First-principles data

crystal  space group  case  theory  remark  result
gas-phase reaction W(NtBu)2I2 → W(NtBu)2I + I  -  -  ωB97M-V//PBE0-D3(BJ)  -  BDE at 298 K 294.5 kJ mol⁻¹; reaction Gibbs energy, ΔrG, at T = 298 K and p = 1 bar 248 kJ mol⁻¹; reaction Gibbs energy, ΔrG, at T = 500 K and p = 1 bar 216 kJ mol⁻¹; reaction Gibbs energy, ΔrG, at T = 700 K and p = 1 bar 183 kJ mol⁻¹
C  Fd-3m, #227  substitutional nitrogen (N_C), charge 0, spin 1/2, about C3v symmetry, nucleus: C with 4 C at 1.53 to 1.54 Å, 3.73 Å from the atom with the most spin, mean of 3 alike  DFT-HSE06  -  ¹³C hyperfine tensor eigenvalue with the smallest absolute value 10.6 MHz; principal ¹³C hyperfine coupling constant of intermediate magnitude 10.8 MHz; ¹³C hyperfine tensor eigenvalue with the largest absolute value 14.0 MHz; core-polarization contribution to the ¹³C isotropic hyperfine coupling constant -0.68 MHz
the reaction Mo(CH2CHCHCH2)2* + O* → Mo(CH2CHCHCH2)* + CH2CHCH(CH2)O* on Mo(110)  -  -  rev-vdW-DF2  a lower path, on which other bonds change too, may exist; the barrier may be too low, as DFT didn't follow the whole path; the barrier may be far too high, as the path may not begin at the reactant's lowest pose  TS Mo···C distance (bond cleavage) 4.27 Å; dTS(C-O), forming bond 1.65 Å; ν‡ (magnitude of the imaginary frequency, fixed slab) 237 cm-1; transition-state net Bader charge of the adsorbate -2.21 e; zero-point energy contribution to the forward activation barrier 0.04 eV
NH2 overlayer on RhAl(110) with both Al and Rh exposed  -  1.01 nm² cell  optB88-vdW//rev-vdW-DF2  not checked against measurements; the surface itself rearranges  adlayer formation energy per adsorbate at 11.9/nm², with gaseous NH3 and H2 as reference states -0.07 eV; adlayer formation energy per adsorbate at 13.8/nm², with gaseous NH3 and H2 as reference states 0.02 eV
gas-phase reaction Sn(OEt)4 + NH3 → Sn(NH2)(OEt)3 + EtOH  -  -  ωB97M-V//PBE0-D3(BJ)  not checked against measurements  ΔrH(298 K) 23.2 kJ mol⁻¹; reaction Gibbs energy, ΔrG, at T = 298 K and p = 1 bar 12 kJ mol⁻¹; reaction Gibbs energy, ΔrG, at T = 500 K and p = 1 bar 2 kJ mol⁻¹; reaction Gibbs energy, ΔrG, at T = 700 K and p = 1 bar -9 kJ mol⁻¹
interstitial H near the interface of HfO2/SiO2 on Si(110)  -  5.2 Å into the amorphous HfO2 from interface 3, the second interface of SiO2 with HfO2, bonded to 1 O at charge +1, bonded to 2 Hf at charge -1  DFT-HSE06  one site in one model  net spin moment, q = +1 0.00 μ_B; nearest-neighbor distance of the H atom, to O, charge state +1 0.968 Å; IAO partial charge on H (charge state +1) 0.39 e
otherwise uncovered germanium (001) surface with 2×1 periodicity  -  reaction SiH2* → SiH* + H* (decomposition of an adsorbed fragment; the group's H moves to a surface Ge atom that is two bonds from its site) bridging the two atoms of one dimer (Ge and Sn), 2.56 nm² cell  r2SCAN+rVV10  the surface rearranged as it relaxed  new H-Ge bond length in the product 1.54 Å
grain-boundary Mn in fcc Cu (Σ27 symmetric tilt, (115) plane, [1-10] axis)  -  substituting for Cu 2.6 Å from the boundary plane, one solute atom per 1.00 nm²  DFT-r2SCAN  this method missed its lab check  ΔE_seg (bulk Cu substitutional reference, negative = exothermic segregation) 0.00 eV